First-principles data

When the reaction CoCp(CO)2 → Co(C5H5)(CO)* + CO (neutral ligand's displacement) on (0001)-oriented α-Al2O3 with a hydroxylated surface, 15.3 bridge-bonded OH per nm² (A = 1.37 nm² per surface cell) is calculated with transition-state theory on r2SCAN+rVV10 (remark: not checked against measurements; a spin crossing wasn't calculated; a structure isn't fully relaxed; its electronic state is in doubt), the log10(k/s⁻¹) from the adsorbed state at 300 °C is -1.8 and the log10(k/s⁻¹) from the adsorbed state at 400 °C is 0.5.
When the etch step (*Ge)GeBr3 + HF(g) + H2O(g) → *GeH + GeBr3F(g) + H2O(g) (HF breaking the last Ge-Ge back bond, with H2O as the proton's relay) on Ge(111), with one H on each top Ge atom (1.25 nm² cell) is calculated with transition-state theory on r2SCAN+rVV10 (remark: this method missed its lab check on barriers; a lower path may exist), the log10(k/s⁻¹) for barrier crossing from the adsorbed state at 25 °C is -28.8, the log10(k/s⁻¹) for barrier crossing from the adsorbed state at 250 °C is -11.6 and the log10(k/s⁻¹) for barrier crossing from the adsorbed state at 600 °C is -2.4.
We ran transition-state theory on r2SCAN+rVV10 on the reaction Y-O-H* + LaCp3 → Y-O-La(C5H5)2* + CpH (next cycle's ligand exchange; following O-H* + YCp3 → O-Y(C5H5)2* + CpH and then O-Y(C5H5)2* + H2O → O-Y(C5H5)(OH)* + CpH and then O-Y(C5H5)(OH)* + H2O → O-Y(OH)2* + CpH; the grafted Y is bonded to three O and one OH of the surface) on α-cristobalite SiO2(101) surface with 4.9 single silanol groups/nm² (in-plane supercell area of 1.63 nm²) (remark: this method missed its lab check on barriers; a surface group had already gained or lost an atom, unlike in the equation; the products lie above the transition state; the starting fragment isn't quite the equation's) and found that its log10(k/s⁻¹) from the adsorbed state at 100 °C is -1.9, its log10(k/s⁻¹) from the adsorbed state at 200 °C is 1.1, its log10(k/s⁻¹) from the adsorbed state at 300 °C is 3.0 and its log10(k/s⁻¹) from the adsorbed state at 400 °C is 4.4.
When the etch step (*N)2(*NH)Si(OCH3) + HF(g) → (*N)2(*NH)SiF + CH3OH(g) (HF replacing OCH3) on β-Si3N4(0001) with 6.0 × 10¹⁴ NH2/cm² and 6.0 × 10¹⁴ NH/cm² (simulation cell of 1.50 nm²) is calculated with transition-state theory on RPBE//r2SCAN+rVV10 (remark: r2SCAN+rVV10 missed its lab check on barriers), the log10(k/s⁻¹) for barrier crossing from the adsorbed state at 25 °C is -23.8, the log10(k/s⁻¹) for barrier crossing from the adsorbed state at 250 °C is -8.5 and the log10(k/s⁻¹) for barrier crossing from the adsorbed state at 600 °C is -0.3.
We ran transition-state theory on HSE06-D3(BJ)//r2SCAN+rVV10 with a ωB97M-V cluster correction on the etch step (*Si)2(*SiH)Si(NH2) + HCl(g) → (*Si)2SiCl(NH2) + *SiH2 (HCl breaking the Si-Si dimer bond) on hydrogen-passivated Si(100)-2×1 surface with one hydrogen atom on each dimer atom (simulation cell of 1.18 nm²) (remark: r2SCAN+rVV10 missed its lab check on barriers; a higher saddle may lie on the way; a proton is already shared or passed in the adsorbed state) and found that its log10(k/s⁻¹) for barrier crossing from the adsorbed state at 25 °C is -10.9, its log10(k/s⁻¹) for barrier crossing from the adsorbed state at 250 °C is -0.4 and its log10(k/s⁻¹) for barrier crossing from the adsorbed state at 600 °C is 5.3.